{"formula": "low-density a-InGaZnO4 model with ρ = 5.53 g·cm⁻³", "case": "Zn atom (bonded to 4 O; 3.67 Å from the defect) at an O vacancy holding one H (charge -1; as H on metal; the missing O was bonded to 3 In and 1 Zn; nearest metals In at 1.7 Å, Zn at 2.0 Å, In at 2.5 Å, In at 2.7 Å and In at 2.8 Å)", "xc": "LAK on r2SCAN geometries", "remark": "such values missed their lab check; a learned potential made the glass; it may ionize in a larger cell; metals trap two of the electrons, and in HSE06 such forms are almost never as stable as charge +1", "C_Q(⁶⁷Zn) [MHz]": 23.9}